Calculated properties

Task: estimate the HSE result for a Ba2HfS2Se2(100) slab in I4/mmm (12.3 Å film).
Answer: computed band gap 1.50 eV

Q: What does PET-OMat-S (machine-learned potential) give for Hf2ZrRu3Co3Al3 in Imm2?
A: The volume is 14.6 Å³ per atom.

Task: estimate the HSE result for a film, in (10-10) orientation, of AlLa3Pd6Zn2 (about 10 Å thick (on the ordered crystal's own axes)).
Answer: work function 3.40 eV

Task: estimate the r²SCAN result for the N_i^{0} defect in BiCu2Sc2 in P4/mbm (30-atom cell, from the pure elements).
Answer: defect formation energy -1.89 eV

Q: What does r²SCAN+SOC give for the (100) surface of ZrNi5B2 in Immm (6.7 Å film)?
A: The density of states within about 0.2 eV of the Fermi level is 0.551 states/eV per atom.

Q: What does DFT-LDA give for the v_Mo^{0} defect in Mo2NbO10V in P4mm (28-atom cell, from the pure elements) (remark: doubtful: it includes the strain energy of another functional's geometry)?
A: The defect formation energy is 8.94 eV.

Q: What does HSE give for the Al_As^{0} defect (next to 4 In) in AlAs4In4Sb in I-4m2 (30-atom cell, from the pure elements) (remark: doubtful: it includes the strain energy of another functional's geometry)?
A: The defect formation energy is 2.87 eV.

Q: What does r²SCAN give for the (100) surface of BaRhGe3 in I4mm (6.8 Å film)?
A: The mean distance to the nearest neighbour is 2.660 Å, the distance between the film's outermost nuclei is 4.774 Å and the shortest distance between two atoms is 2.408 Å.

Q: What does HSE give for a (11-20) film of In4NP3 (about 10 Å thick, with Sb for the outermost P)?
A: The ionization potential is 5.22 eV.

Q: What does r²SCAN give for K substituting for Ba in cubic perovskite BaMoO3 in Pm-3m (12.5% K)?
A: The lattice constant a is 4.024 Å, the mean distance from the doped site to its 12 nearest neighbours is 2.849 Å and the change in volume per atom is -1.069 %.

Q: What does HSE give for a C4MoSi3(010) slab in Cm (7.7 Å film)?
A: The computed band gap is 0.00 eV.

Q: What does r²SCAN+rVV10 give for a ClNaO2(001) slab in C2/c (11.4 Å film)?
A: The computed band gap is 2.95 eV.